Ti3Nb2Cr2 in C2/m, on the lattice of Ti3Nb2Mo2 by PBEsol => theoretical E_g 0.00 eV
Cu2SiSe3 in P21/c, +1.5% biaxial strain in the (001) plane, other dimensions held by r2SCAN => theoretical direct band gap 1.250 eV